Formula  Symmetry  System  Theory  Remark  Result  measured
wurtzite GaN with In on 8.33% of the cation sites  -  (0001) film at -1% biaxial strain, one quasi-random Ga44In4N48 cell  r2SCAN+rVV10  not checked against measurements  lattice parameter a 3.175 angstrom; c 5.244 angstrom  -
alpha-zirconium  P6_3/mmc  -  r²SCAN  -  lattice parameter a 3.245 angstrom; lattice constant c 5.154 angstrom  a = 3.23, c = 5.14 Å (α)
SiC  F-43m  -  r²SCAN  -  lattice parameter a 4.355 angstrom  a = 4.36 Å (β, cubic, 300 K)
Sn-substituted Pca2₁ ZrO2, 6.25% of cation sites  -  stress-free, Zr30Sn2O64 SQS supercell, one configuration  r²SCAN  not checked against measurements  lattice parameter a 5.297 angstrom; b lattice parameter 5.068 angstrom; c 5.099 angstrom  -
cubic zinc-blende AlN with Ge substituted on 18.8% of the cation sites and 6.25% of the cation sites left vacant for charge compensation  -  stress-free, Al36Ge9N48 SQS supercell, one configuration  r²SCAN  not checked against measurements  lattice parameter a 4.387 angstrom  -
Li-B co-doped wurtzite ZnO with 4.17% Li and 4.17% B on the cation sites  -  stress-free, Zn44Li2B2O48 SQS supercell, one configuration  PBEsol  not checked against measurements  lattice parameter a 3.192 angstrom; c 5.158 angstrom  -
layered hexagonal (held flat) GaN with Zn on 18.8% of the cation sites and compensating vacancies on 6.25% of the N sites  -  stress-free, one quasi-random Ga39Zn9N45 cell  PBEsol  not checked against measurements  lattice parameter a 3.354 angstrom; c 4.623 angstrom  -
Zn0.67Mg0.33O (wurtzite), Ca content 4.17% of cation sites  -  stress-free, Zn30Mg16Ca2O48 SQS supercell, one configuration  r²SCAN  not checked against measurements  lattice parameter a 3.271 angstrom; c 5.179 angstrom  -
wurtzite GaN with Mg on 25% of the cation sites and Si on 25% of the cation sites  -  stress-free, one quasi-random Ga24Mg12Si12N48 cell  PBEsol  not checked against measurements  lattice parameter a 3.167 angstrom; c 5.102 angstrom  -
AlN (wurtzite), Y content 8.33% of cation sites  -  (0001) film, +3% biaxial strain, one Al44Y4N48 SQS  r²SCAN  not checked against measurements  lattice parameter a 3.265 angstrom; c 4.919 angstrom  -
Ti-substituted Pca2₁ ZrO2, 18.8% of cation sites  -  stress-free, Zr26Ti6O64 SQS supercell, one configuration  PBEsol  not checked against measurements  lattice parameter a 5.238 angstrom; b lattice parameter 4.987 angstrom; c 5.027 angstrom  -
polar Pca2₁ phase of ZrO2 with 6.25 cat.% Al and compensating vacancies on 1.56% of O sites  -  (111) film, 0% biaxial strain, one Zr30Al2O63 SQS  r²SCAN  not checked against measurements  lattice parameter a 5.285 angstrom; b lattice parameter 5.054 angstrom; c 5.072 angstrom  -